Simulation summary

* amorphous InGaZnO4 of low density (5.53 g/cm³), Ga atom (bonded to 4 O; 3.05 Å from the defect) at interstitial H (charge +1; as a hydroxyl; nearest metals Ga at 2.4 Å, Ga at 2.6 Å, Zn at 2.6 Å, Zn at 2.9 Å and Ga at 3.0 Å): HSE06 on r2SCAN geometries (remark: such values missed their lab check; a learned potential made the glass) C_Q(⁷¹Ga) 11.6 MHz